DFT results

Formula & Space group & System & Method & Remark & Result & measured \\
\hline
Pb2ScTaO6 & Amm2 & Sb substituting for Pb, 1 in 6 & SCAN & doubtful: it includes the strain energy of another functional's geometry & substitution energy 2.2 eV & - \\
BaPtP & P2_13, No. 198 & K_Ba defect, 1-in-8 replacement & PBE & - & density of states within about 0.4 eV of the Fermi level 0.396 states/eV per atom & - \\
MgHgZnTe3 & P3m1, No. 156 & - & PBE+D3(BJ) & doubtful: it includes the strain energy of another functional's geometry & energy of formation -0.4 eV/atom & - \\
ordered W0.5Mo0.5S1.75Se0.25 & P3m1, No. 156 & P_S defect (site 4 of 7), 14.3% P-doped & r2SCAN+D3(BJ) & - & calculated gap between filled and empty levels 0.000 eV & - \\
Mg2Ag5 & C2/m, No. 12 & (001) surface plane, 6.6-Å-thick slab & PBE & - & surface energy 1.0 J/m2 & - \\
bismuth-I & - & - & r2SCAN & - & lattice constant a 4.534 Å; lattice constant c 12.37 Å; density 9.454 g/cm³; mean distance to the nearest neighbour 3.073 Å; shortest distance between two atoms 3.073 Å & a = 4.55, c = 11.86 Å (trigonal), density = 9.8 g/cm³ (rhombohedral, 298 K) \\
rubidium fluoride & - & (001)-cut slab, ~11 Å thick, outermost Rb replaced by K & LDA & - & calculated smallest direct gap 5.415 eV & - \\
ordered W0.25Mo0.75S0.5Se1.5 & Cm, No. 8 & Cr_Mo defect (site 1 of 3), 1-in-6 replacement & PBE+D3(BJ) & doubtful & lattice constant a 25.79 Å; lattice constant b 3.233 Å; lattice constant c 5.598 Å; mean distance from the doped site to its 6 nearest neighbours 2.409 Å; change in volume per atom -0.924 % & - \\
Ga3AlIn2N6 & P31m, No. 157 & (10-10) surface plane, 14.8-Å-thick slab & HSE06@PBE & - & electron affinity 3.9 eV & - \\
Zr2CN & P4/mmm, No. 123 & neutral V_Zr defect (next to 5 C and 1 N), supercell size: 48 atoms & r2SCAN & - & density of states within about 0.4 eV of the Fermi level 0.247 states/eV per atom & - \\
indium & - & (110)-cut slab, ~15 Å thick, outermost In replaced by Al & PBE & doubtful & density of states within about 0.2 eV of the Fermi level 0.476 states/eV per atom & - \\
SnPtSSe3 & - & 2D sheet & TPSS & doubtful: it includes the strain energy of another functional's geometry & energy of mixing from Pt2SSe3 and Sn2SSe3 as such sheets -10.3 meV/atom & - \\